Calculated properties

Sb + Os system (two neutral atoms in free space), lowest electronic state found by scalar-relativistic r²SCAN -> E(HOMO) at a distance of 0.4 Å -5.34 eV, E(HOMO) at a distance of 0.45 Å -5.51 eV, E(HOMO) at a distance of 0.5 Å -5.68 eV, E(HOMO) at a distance of 0.6 Å -3.10 eV, E(HOMO) at a distance of 0.7 Å -2.51 eV, E(HOMO) at a distance of 0.8 Å -3.21 eV
wurtzite GaN containing 16.7 at.% lanthanum relative to total cations, (0001) film at -3% biaxial strain, one quasi-random Ga40La8N48 cell by r2SCAN meta-GGA (remark: not checked against measurements) -> unit-cell edge length a 3.222 angstrom, lattice constant c 5.461 angstrom
second intermediate in the aqueous oxidation of the Si-Si bond of SiH(SiH3)F-SiH3 (a cluster model of silicon) by HO2⁻, 3 further explicit waters, etchant at 1 mol/L, multistep oxidation; at this point: with the bond whole by B3LYP-D4/C-PCM -> Si–Si distance to the leaving group 2.275 angstrom
OH-terminated m-ZrO$_2$($\bar{1}$11) (4.5 bridging OH nm⁻²), surface Zr atom (bonded to 6 O; 1.7 Å below the surface's top heavy atom; one of 3 alike) by r²SCAN ΔSCF on r²SCAN+rVV10 geometries (remark: its lab check passed, but had no case like this; less sure for a transition metal in a compound) -> E$_B$(Zr 3d5/2) − E$_B$(substrate Zr 3d5/2) -0.22 eV, initial-state component of the Zr 3d5/2 binding energy shift with respect to the substrate line -0.36 eV, final-state contribution to the Zr 3d5/2 core-level shift relative to the substrate peak 0.14 eV
amorphous ternary oxide containing indium and gallium in a mole ratio of 1 to 1, O atom (bonded to 3 In and 1 Ga; 2.73 Å from the defect) at an O vacancy (charge +2; the missing O was bonded to 3 In and 1 Ga; nearest metals Ga at 2.0 Å, In at 2.3 Å, In at 2.5 Å, In at 2.7 Å and In at 3.3 Å) by r2SCAN meta-GGA (remark: such values missed their lab check; a learned potential made the glass) -> ¹⁷O C_Q -1.19 MHz, asymmetry parameter η of the electric field gradient tensor 0.88
gaseous RuI3⁻, quintet, anion of: ruthenium triiodide by PBE0-D3(BJ)//ωB97X-D3(BJ) -> electronic energy of the S = 1 state relative to the S = 2 state 0.56 eV
rock salt-type Al$_{0.75}$Sc$_{0.25}$N:Zn,Si (8.33% Zn, 8.33% Si, relative to all cations), stress-free, one quasi-random Al28Sc12Si4Zn4N48 cell by DFT-LDA (remark: not checked against measurements) -> unit-cell edge length a 4.144 angstrom
carborundum (SiC) (space group No. 216), 1/2[1$\bar{1}$0](111) slip, in the shuffle set, with 2×10²⁰ free holes per cm³ by r2SCAN meta-GGA -> length of the slip vector, b 3.080 angstrom
polar orthorhombic HfO$_2$ (space group 29) with cation-site Gd at 6.25% and compensating O vacancies on 1.56% of the O sublattice, stress-free, one quasi-random Hf30Gd2O63 cell, lowest unconstrained path found for polarization reversal in 32 formula units by DFT-LDA (remark: not checked against measurements) -> ferroelectric switching barrier 48.1 meV per formula unit
monolayer H-MoTe2 on a polar monolayer of CuInP2S6, √3×√3 on 1×1 cells, rotated by 30°, the polar layer strained to fit, the polar layer's dipole away from H-MoTe2, which lies on its side without the Cu by HSE06 on r²SCAN+rVV10 geometries (remark: not checked against measurements) -> calculated energy band gap 0.96 eV
alpha-cristobalite SiO$_2$ (101) surface carrying 4.9 × 10¹⁴ single silanols/cm², band of the O-H stretch of hydrogen-bonded OH bonded to Si (the lower in wavenumber of 2 such; one mode per cell) at the reacting site after the step O-SiH3* + H2O → O-SiH2(OH)* + H2 (earlier: SiH3(NiPr2) binds at O-H and loses NiPr2 as HNiPr2), 1.6 nm² cell by r²SCAN+rVV10 (remark: not checked against measurements; the product may have lower forms) -> infrared intensity per cell for polarization perpendicular to the surface 120 km/mol
rupture of the Si–O linkage of Si(OH)$_3$-OSiH$_3$ (a molecular model of SiO$_2$) on attack by HF together with H$_3$PO$_4$ in water, 3 further explicit waters, etchant at 1 mol/L, its parts already together, associative path by PBE0-D3(BJ)/SMD//B3LYP-D4 (remark: this method missed its lab check; the change with temperature is unreliable) -> lg(k/s⁻¹) per bond from Eyring theory at 80 °C and c(preassociated etchant) = 1 mol/L 3.7, lg(k/s⁻¹) per bond from Eyring theory at 160 °C and c(preassociated etchant) = 1 mol/L 3.3
SiBr(CH3)3 adsorbed on W(110) by rev-vdW-DF2 (remark: this method missed its lab check on binding energies) -> ΔG of adsorption at 200 °C and a pressure of 10 Pa, harmonic adsorbate model 0.43 eV, ΔG of adsorption at 300 °C and a pressure of 10 Pa, harmonic adsorbate model 0.67 eV, ΔG of adsorption at 400 °C and a pressure of 10 Pa, harmonic adsorbate model 0.90 eV
the reaction AlHCl2* → AlCl2* + H* on Cu(111) by harmonic transition-state theory on r²SCAN+rVV10//rev-vdW-DF2 (remark: the same calculation in rev-vdW-DF2 missed its lab check on barriers) -> common logarithm of the rate constant of the back reaction in s⁻¹ per site, at 300 °C and unit coverages 11.6, log₁₀ of the surface reaction probability per collision from the gas phase at 300 °C 0.0
gaseous FeCpH(CO)⁻, doublet, anion of: carbonyl(cyclopentadienyl)hydridoiron by ωB97M-V//ωB97X-D3(BJ) -> ΔE$_{el}$(doublet → quartet) 0.42 eV
cleavage of the OsO$_3$–F bond in gas-phase OsO$_3$F by B2GP-PLYP-D3(BJ)//ωB97X-D3(BJ) (remark: not checked against measurements) -> energy required to break the bond at T = 0 K 2.47 eV
H at an interstitial site in a-Ga$_2$O$_3$, 180-atom sample no. 7, Fermi level at the conduction band minimum, against ½H2 by HSE06 hybrid DFT (remark: a learned potential made the glass; not checked against measurements) -> minimum formation energy among the sites for charge +1 -0.25 eV, formation energy at the most stable site in charge state -1 (hydride only at charge -1) 0.33 eV
gaseous CHFClI, name: chlorofluoroiodomethane by PBE0-D3(BJ)//ωB97X-D3(BJ) -> IE_v 9.87 eV, first adiabatic ionization energy 9.73 eV
a free-standing (101) film of 6 cation layers cut from tetragonal (P42/nmc) Hf0.5Zr0.5O2, indexed on a 3.6 × 3.6 × 5.2 Å cell, Hf and Zr in alternate planes, bare, doped with 1 Si for Hf per 45 Å² cell, dopants in the second cation layer by one-shot HSE06 on r²SCAN+rVV10 orbitals and geometries (remark: not checked against measurements) -> solution energy with α-cristobalite consumed and monoclinic HfO$_2$ released 0.810 eV per Si
orthorhombic Hf$_{0.5}$Zr$_{0.5}$O$_2$ film between (001)-oriented tungsten electrodes, with 6.0 extra oxygen atoms per square nanometer, O atom (bonded to 2 Zr at 2.00 to 2.20 Å and 1 W at 2.23 Å; 2.0 Å into the orthorhombic Hf0.5Zr0.5O2 from the electrode's outer plane that the polarization points towards) in a stack by r²SCAN ΔSCF (remark: atoms' shifts narrowly missed their lab check; one small model of the interface; the stack has a lower, rebuilt form; the oxide's binding energies are probably too high) -> oxygen 1s photoelectron binding energy E$_b$ below the Fermi level, calibrated to one experimental reference line 530.17 eV
I + Bi system (two neutral atoms in free space), lowest electronic state found, head-on collision, by centre-of-mass energy by scalar-relativistic CCSD(T) (remark: not checked against measurements) -> distance of closest approach at 300 eV 1.064 angstrom
decomposition of chemisorbed or physisorbed CH$_3$ to surface-bound CH$_2$ and H on Al/Co-terminated CoAl(110) by harmonic transition-state theory on RPBE//rev-vdW-DF2 -> 200 °C forward rate constant, log10(k/s⁻¹) 9.4, 300 °C forward rate constant, log10(k/s⁻¹) 10.1, 400 °C forward rate constant, log10(k/s⁻¹) 10.5, common logarithm of the rate constant of the back reaction in s⁻¹ per site, at 300 °C and unit coverages 8.2
bare C54-phase TiSi$_2$(001), reaction MoCl5 → MoCl4* + Cl* at a full inhibitor layer of acetic acid (bound by AcOH → C2H3O2* + H*; 3.2 per nm²), 1.57 nm² cell, gas at 10 Pa by transition-state theory on rev-vdW-DF2//r²SCAN+rVV10 (remark: not checked against measurements; an unconfirmed saddle; other bonds change too; the slab has a lower form; with estimated vibrations) -> log10 of the rate constant of the reverse reaction in s⁻¹ at 400 °C 0.0
underdense amorphous InGaZnO$_4$ of density 5.53 g/cm³, Ga atom (with a share of the trapped electrons; neighbours O at 1.84, 1.85 and 1.89 Å; nearest metal Zn at 2.57 Å; 1.68 Å from the defect) at an O vacancy (charge 0; the missing O was bonded to 1 In, 1 Ga and 1 Zn; nearest metals Zn at 1.4 Å, Ga at 1.7 Å, In at 1.9 Å, Zn at 2.8 Å and Zn at 3.4 Å) by LAK ΔSCF on r²SCAN geometries (remark: not checked against measurements; a learned potential made the glass) -> Ga 2p core-level binding energy shift relative to the Ga average in the defect-free film -0.54 eV
wurtzite ZnO (space group P63mc), interstitial Au by DD-RSH-CAM (remark: a lower state may be missing; a charge may not be stable; this method missed its lab check on levels) -> emission bandwidth at 300 K for electron capture by a center of charge +2 0.59 eV
pristine Mo(110), reaction [C4H7O]* + HfCl4 → Cl* + [C4H7O]HfCl3* at a full inhibitor layer of butanal (bound by butanal → C4H7O* + ½ H2; 5.9 per nm²), less one molecule per cell,, 1.54 nm² cell by r²SCAN+rVV10 (remark: not checked against measurements; an inhibitor lifts off the surface, over an unknown barrier; an unconfirmed saddle; includes a rearrangement of the surface; the top may be a constrained point on the way into the layer) -> transition-state energy referenced to the reactants at infinite separation 0.16 eV, ΔE‡ (from the adsorbed state) 0.60 eV
PdCd (space group No. 123) by r²SCAN + spin-orbit coupling (remark: not checked against measurements) -> λ$_{ep}$ 0.143, transport electron-phonon coupling constant λ$_{tr}$ along a 0.154, c-axis transport electron–phonon coupling constant 0.147, logarithmically averaged phonon energy ħω_log 11.4 meV
WO3 (space group P21/c), Sn on W's site by DD-RSH-CAM (remark: this charge state isn't settled) -> distance between Sn and its nearest neighbor O in the +2 charge state 1.90 angstrom, displacement of Sn from the lattice site in charge state +2 0.66 angstrom, distance between Sn and its nearest neighbor O in the -2 charge state 1.96 angstrom, displacement of Sn from the lattice site in charge state -2 0.10 angstrom, distance between Sn and its nearest neighbor O in the -3 charge state 1.95 angstrom, displacement of Sn from the lattice site in charge state -3 0.12 angstrom
elemental silver (Ag) (space group No. 225), hop of a single Pt impurity into an adjacent Ag vacancy, 2.9 Å jump with fractional vector 0, 0.5, 0.5 by DFT (PBEsol) (remark: not checked against measurements) -> energy barrier E$_b$ 1.20 eV
180° domain wall on (010) in polar orthorhombic (Pca21) Hf$_{0.5}$Zr$_{0.5}$O$_2$, with the tetragonal pattern kept and the polar layers shifted by half a cell, cations ordered in planes that alternate along c, at -2% biaxial strain across the polar axis by DFT (PBEsol) (remark: not checked against measurements) -> domain wall energy per unit area 352.1 mJ/m², barrier for the whole wall to move one step, with oxygen staying in its cation tetrahedron 71.0 mJ/m², change in polarization across the wall, with oxygen staying in its cation tetrahedron 121.3 μC cm⁻²
reaction [Ga(H$_2$O)$_6$]³⁺ + C$_6$H$_4$N$_3$⁻ ⇌ [Ga(C$_6$H$_5$N$_3$)(OH)(H$_2$O)$_4$]²⁺ + H$_2$O in aqueous solution, ligand, in any protonation state: benzotriazole by PBE0-D3(BJ)/SMD//B3LYP-D4 with no outer waters (remark: the same calculation in ωB97M-V/SMD missed its lab check; the method's mean absolute error on like measurements is 8.8 log units) -> common logarithm of the equilibrium binding constant at 25 °C 16.8
fluorinated (111) facet of bixbyite In$_2$O$_3$ carrying 3.4 F per square nanometre, reaction InBr2* + F* + HBr(g) → InBr3* + HF(g) at a top In atom (originally bonded to 3 O and 3 F), 1.78 nm² cell by ωB97M-V//r²SCAN+rVV10 (remark: not checked against measurements; a state may be metastable) -> ligand uptake energy (negative = exothermic) -0.45 eV